First-principles data

| Crystal | Case | Theory | Remark | Transition-state energy relative to the adsorbed reactant [eV] |
|---|---|---|---|---|
| bond scission of adsorbed CH₂CH(O)CCH that gives CHCCH(CH)O* and H* on rhodium (100) | - | rev-vdW-DF2 | this method missed its lab check | 0.48 |
| the reaction HCOOH* → COOH* + H* on Ir(111) precovered with 3.1 acac per nm² | 1.61 nm² cell, acac: acetylacetonate | optB88-vdW//rev-vdW-DF2 | the same calculation in rev-vdW-DF2 missed its lab check on clean surfaces' barriers; the layer rearranges into a lower form than its reference; the layer has a lower arrangement that the search missed; counts from the reactant's rearranged layer; the top may be too high, as its layer is in a higher form than the reactant's; the search may have missed a lower arrangement of the layer | 0.92 |